YCu$_{2}$GaSi (I4mm, No. 107)
functional: DFT-r2SCAN
interband imaginary permittivity ε″ at 0.5 eV: 11
interband imaginary permittivity ε″ at 0.75 eV: 22
interband imaginary permittivity ε″ at 1 eV: 24
interband imaginary permittivity ε″ at 1.25 eV: 16
interband imaginary permittivity ε″ at 1.5 eV: 14
interband imaginary permittivity ε″ at 2 eV: 14

La$_{2}$Ni$_{4}$ZnSb$_{3}$ (P$\bar{4}$m2, No. 115)
functional: DFT-r2SCAN
interband imaginary permittivity ε″ at 0.5 eV: 71
interband imaginary permittivity ε″ at 0.75 eV: 29
interband imaginary permittivity ε″ at 1 eV: 23
interband imaginary permittivity ε″ at 1.25 eV: 17
interband imaginary permittivity ε″ at 1.5 eV: 14
interband imaginary permittivity ε″ at 2 eV: 13

Mg$_{3}$Ir$_{4}$Si (I4/mmm, No. 139)
functional: DFT-r2SCAN
interband imaginary permittivity ε″ at 3 eV: 12
interband imaginary permittivity ε″ at 5 eV: 6.3

MgAu$_{3}$ (Cmcm, No. 63)
functional: DFT-r2SCAN
interband imaginary permittivity ε″ at 0.5 eV: 124
interband imaginary permittivity ε″ at 0.75 eV: 71
interband imaginary permittivity ε″ at 1 eV: 54
interband imaginary permittivity ε″ at 1.25 eV: 36
interband imaginary permittivity ε″ at 1.5 eV: 19
interband imaginary permittivity ε″ at 2 eV: 7.6

Ti2CuBi3 (P-4m2)
functional: DFT-r2SCAN
interband imaginary permittivity ε″ at 0.5 eV: 40
interband imaginary permittivity ε″ at 0.75 eV: 35
interband imaginary permittivity ε″ at 1 eV: 25
interband imaginary permittivity ε″ at 1.25 eV: 23
interband imaginary permittivity ε″ at 1.5 eV: 26
interband imaginary permittivity ε″ at 2 eV: 26

Sc$_{4}$GaS$_{2}$ (Cmcm, No. 63)
functional: DFT-r2SCAN
interband imaginary permittivity ε″ at 3 eV: 8.9
interband imaginary permittivity ε″ at 5 eV: 7.4

RhPt$_{3}$ (I4/mmm, No. 139)
functional: DFT-r2SCAN
interband imaginary permittivity ε″ at 3 eV: 12
interband imaginary permittivity ε″ at 5 eV: 4.4

ScNiRhPt (Pmmm, No. 47)
functional: DFT-r2SCAN
interband imaginary permittivity ε″ at 3 eV: 22
interband imaginary permittivity ε″ at 5 eV: 8.2

LaAl$_{2}$Ge$_{2}$ (P$\bar{3}$m1, No. 164)
functional: DFT-r2SCAN
interband imaginary permittivity ε″ at 3 eV: 17
interband imaginary permittivity ε″ at 5 eV: 11

La$_{3}$Si$_{5}$ (P$\bar{6}$2c, No. 190)
functional: DFT-r2SCAN
interband imaginary permittivity ε″ at 3 eV: 12
interband imaginary permittivity ε″ at 5 eV: 9.4

Cu2AuGe4 (C2/m)
functional: DFT-r2SCAN
interband imaginary permittivity ε″ at 3 eV: 10
interband imaginary permittivity ε″ at 5 eV: 6.1

Pd$_{7}$SnP$_{2}$Te$_{2}$ (I4/mmm, No. 139)
functional: DFT-r2SCAN
interband imaginary permittivity ε″ at 0.5 eV: 34
interband imaginary permittivity ε″ at 0.75 eV: 38
interband imaginary permittivity ε″ at 1 eV: 35
interband imaginary permittivity ε″ at 1.25 eV: 36
interband imaginary permittivity ε″ at 1.5 eV: 45
interband imaginary permittivity ε″ at 2 eV: 23

FePt$_{6}$Zn (P4/mmm, No. 123)
functional: DFT-r2SCAN
interband imaginary permittivity ε″ at 0.5 eV: 32
interband imaginary permittivity ε″ at 0.75 eV: 43
interband imaginary permittivity ε″ at 1 eV: 60
interband imaginary permittivity ε″ at 1.25 eV: 42
interband imaginary permittivity ε″ at 1.5 eV: 43
interband imaginary permittivity ε″ at 2 eV: 32

LaMg$_{7}$Ni$_{5}$ (Imm2, No. 44)
functional: DFT-r2SCAN
interband imaginary permittivity ε″ at 3 eV: 13
interband imaginary permittivity ε″ at 5 eV: 4.2

Tl$_{3}$Au$_{2}$Br$_{7}$ (I4/mmm, No. 139)
functional: r²SCAN+rVV10
interband imaginary permittivity ε″ at 0.5 eV: 6.2
interband imaginary permittivity ε″ at 0.75 eV: 5.3
interband imaginary permittivity ε″ at 1 eV: 7.3
interband imaginary permittivity ε″ at 1.25 eV: 9.5
interband imaginary permittivity ε″ at 1.5 eV: 5.8
interband imaginary permittivity ε″ at 2 eV: 0.81

Sc$_{3}$Zn$_{4}$Sn$_{2}$ (C2/m, No. 12)
functional: DFT-r2SCAN
interband imaginary permittivity ε″ at 0.5 eV: 50
interband imaginary permittivity ε″ at 0.75 eV: 37
interband imaginary permittivity ε″ at 1 eV: 24
interband imaginary permittivity ε″ at 1.25 eV: 18
interband imaginary permittivity ε″ at 1.5 eV: 19
interband imaginary permittivity ε″ at 2 eV: 19

Ca$_{2}$GaSnN (P2$_{1}$/m, No. 11)
functional: DFT-r2SCAN
interband imaginary permittivity ε″ at 3 eV: 12
interband imaginary permittivity ε″ at 5 eV: 9.2

CaSc$_{3}$Fe (Pm$\bar{3}$m, No. 221)
functional: DFT-r2SCAN
interband imaginary permittivity ε″ at 0.5 eV: 37
interband imaginary permittivity ε″ at 0.75 eV: 31
interband imaginary permittivity ε″ at 1 eV: 23
interband imaginary permittivity ε″ at 1.25 eV: 20
interband imaginary permittivity ε″ at 1.5 eV: 17
interband imaginary permittivity ε″ at 2 eV: 20

TaCrPt$_{2}$ (P4/mmm, No. 123)
functional: DFT-r2SCAN
interband imaginary permittivity ε″ at 3 eV: 23
interband imaginary permittivity ε″ at 5 eV: 11

BaAg$_{3}$ (Pnma, No. 62)
functional: DFT-r2SCAN
interband imaginary permittivity ε″ at 0.5 eV: 61
interband imaginary permittivity ε″ at 0.75 eV: 40
interband imaginary permittivity ε″ at 1 eV: 29
interband imaginary permittivity ε″ at 1.25 eV: 19
interband imaginary permittivity ε″ at 1.5 eV: 15
interband imaginary permittivity ε″ at 2 eV: 14

LiPdF6 (R-3)
functional: DFT-r2SCAN
interband imaginary permittivity ε″ at 3 eV: 1.2
interband imaginary permittivity ε″ at 5 eV: 3.6

Sc$_{2}$CoZn (Cmcm, No. 63)
functional: DFT-r2SCAN
interband imaginary permittivity ε″ at 0.5 eV: 65
interband imaginary permittivity ε″ at 0.75 eV: 31
interband imaginary permittivity ε″ at 1 eV: 18
interband imaginary permittivity ε″ at 1.25 eV: 11
interband imaginary permittivity ε″ at 1.5 eV: 9.8
interband imaginary permittivity ε″ at 2 eV: 13

Th$_{6}$PSe$_{3}$S$_{2}$ (C2/m, No. 12)
functional: r²SCAN+rVV10
interband imaginary permittivity ε″ at 0.5 eV: 49
interband imaginary permittivity ε″ at 0.75 eV: 52
interband imaginary permittivity ε″ at 1 eV: 38
interband imaginary permittivity ε″ at 1.25 eV: 21
interband imaginary permittivity ε″ at 1.5 eV: 11
interband imaginary permittivity ε″ at 2 eV: 5.0

PtBi$_{2}$ (P31m, No. 157)
functional: r²SCAN+rVV10
interband imaginary permittivity ε″ at 0.5 eV: 83
interband imaginary permittivity ε″ at 0.75 eV: 43
interband imaginary permittivity ε″ at 1 eV: 47
interband imaginary permittivity ε″ at 1.25 eV: 45
interband imaginary permittivity ε″ at 1.5 eV: 34
interband imaginary permittivity ε″ at 2 eV: 32